Computed values

Calculations on trigonal AgF3In2 in P-3m1 with GGA-PBEsol yield a volume of 17.1 Å³/atom.
Calculations on Lu4Mn5Fe3 in P63/mmc with GGA-PBE yield a lattice constant a of 5.061 Å and a lattice constant c of 16.48 Å.
With GGA-PBEsol, we obtain for rhombohedral FePd in R-3m (remark: not the ground state) a volume of 13.0 Å³/atom.
With GGA-PBE, we obtain for cubic Ag3CdNiSe4 in P-43m (FM spin arrangement) a magnetic moment of 0.12 μB/atom.